Simulation summary

An O atom (bonded to 2 In and 1 Ga; 2.62 Å from the defect) at interstitial H (charge -1; as H on metal; nearest metals In at 1.8 Å, Zn at 2.0 Å, In at 2.2 Å, In at 2.7 Å and Zn at 2.8 Å) in amorphous InGaZnO4 was studied in LAK on r²SCAN geometries (remark: such values missed their lab check; a learned potential made the glass; usually not the lowest form at this charge), where its ¹⁷O quadrupolar coupling constant C_Q equals 5.14 MHz.